First-principles data

When a Ga atom (bonded to 4 O; 3.95 Å from the defect) at an O vacancy (charge +2; the missing O was bonded to 2 In and 1 Ga; nearest metals In at 2.2 Å, Ga at 2.3 Å, In at 2.4 Å, In at 3.3 Å and Ga at 3.6 Å) in amorphous InGaZnO4 with a low mass density of 5.53 g cm⁻³ is calculated with LAK on r²SCAN geometries (remark: such values missed their lab check; a learned potential made the glass; the sign means little, as η is near 1), the quadrupole coupling C_Q of ⁷¹Ga is -10.2 MHz.